Simulation summary

hexagonal La<sub>2</sub>O<sub>3</sub> (P-3m1), B on the La site
functional: HSE
remark: r2SCAN misplaces the host's 4f levels; the host's gap may be too narrow
(0/−) acceptor level above the valence band: 4.73 eV
(0/−) acceptor level below the conduction band: 0.51 eV